Simulation summary

## LuSc$_3$Mo$_2$N$_6$ (#21)
DFT-r2SCAN results
volume: 11 Å³ per atom

## MnZrF$_8$ (#65)
DFT-r2SCAN results
mass that the first step gives off as F2: 6.4 %